monoclinic hafnium oxide, Co_Hf defect, net spin moment: 4 μB for charge -1, 3 μB for charge -2 / HISS (remark: the host also self-traps holes; such values missed their lab check) / vertical emission energy for radiative hole capture at charge state -2: 1.37 eV / vertical optical transition energy for hole ionization at q = -1: 3.52 eV
β-silicon nitride, Se_N defect, 3-fold Si-coordinated N site, mean distance 1.74 Å, total magnetic moment 0 μB for q = -1 and 1 μB for q = -2, metastable configuration for q = -1 / HISS (remark: it has rearranged away from the named sites; one charge is never the lowest (negative U); such values missed their lab check) / vertical emission energy for radiative capture of an electron by the defect in charge state -1: 0.42 eV / vertical optical transition energy for electron ionization at q = -2: 2.86 eV / vertical emission energy for radiative hole capture at charge state -2: 3.77 eV / vertical optical transition energy for hole ionization at q = -1: 6.21 eV